According to r2SCAN+rVV10, MgZrFeGe2 (C2/m, No. 12) has an energy of formation of -0.31 eV/atom.
According to r2SCAN, Pb3CdS4 (P4/mmm, No. 123) has an energy of formation of -0.65 eV/atom.
At the PBEsol level, SrNiRuGe2 (I-4m2) shows an energy of formation of -0.52 eV/atom.
According to r2SCAN+rVV10, V3Co4Ge2Si2 (Immm, No. 71) has an energy of formation of -0.31 eV/atom.
According to RPA@r2SCAN, TiMo2Cu (P4mm, No. 99) has an energy of formation of 0.03 eV/atom.
According to HSE06, Cr2NiAg (P4/mmm, No. 123) (remark: doubtful: it includes the strain energy of another functional's geometry) has an energy of formation of 0.40 eV/atom.
According to PBEsol, In2WO6 (I-42m, No. 121) has an energy of formation of -1.80 eV/atom.
According to MS2, Ga3AlSbAs3 (P3m1) (remark: doubtful: it includes the strain energy of another functional's geometry) has an energy of formation of -0.32 eV/atom.
At the HSE06 level, YLuN2 (P-3m1, No. 164) shows an energy of formation of -1.91 eV/atom.
According to HSE06, Sc3Ag2Hg (P4/mmm, No. 123) has an energy of formation of -0.38 eV/atom.
At the PET-OMAD-S (machine-learned potential) level, Ti4C3Pb (R-3m, No. 166) shows an energy of formation of -0.81 eV/atom.
According to r2SCAN, SrCu2GeSe4 (I-42m, No. 121) has an energy of formation of -0.77 eV/atom.
At the LDA level, Ca3In2O5Se (P4/mmm) shows an energy of formation of -2.32 eV/atom.
According to LAK, Pb5HgSeTe5 (P3m1) (remark: doubtful: it includes the strain energy of another functional's geometry) has an energy of formation of -0.37 eV/atom.
According to r2SCAN, TiV2TaSi4 (Pmm2, No. 25) has an energy of formation of -0.34 eV/atom.
At the rev-vdW-DF2 level, Hf3NbSe7Te (P3m1, No. 156) shows an energy of formation of -1.16 eV/atom.
According to TM, Y4CuSeS2 (P2/m, No. 10) has an energy of formation of -1.57 eV/atom.
According to MS-PBEl, Ru6Al5P (Immm, No. 71) (remark: doubtful: it includes the strain energy of another functional's geometry) has an energy of formation of -0.71 eV/atom.
According to PBEsol+D3, Hg5ZnS3Se3 (P3m1, No. 156) has an energy of formation of -0.39 eV/atom.
At the r2SCAN level, BaNi2Si (R3m) shows an energy of formation of -0.35 eV/atom.
According to r2SCAN, Fe6CoSi (P4/mmm, No. 123) (remark: doubtful: it includes the strain energy of another functional's geometry) has an energy of formation of -0.11 eV/atom.
According to r2SCAN, Ti3Ni3Si2Ge (P-6) has an energy of formation of -0.78 eV/atom.
According to r2SCAN+D3(BJ), WRe2S2Se4 (P3m1, No. 156) has an energy of formation of -0.39 eV/atom.
According to PBEsol, ZnNiO2 (Pmmm, No. 47) has an energy of formation of -0.99 eV/atom.